- NiP2O6 (C2/c): r2SCAN+U largest atomic moment 1.75 μB, magnetisation 0.00 T, lead of parallel spins over the best other order -1 meV per magnetic atom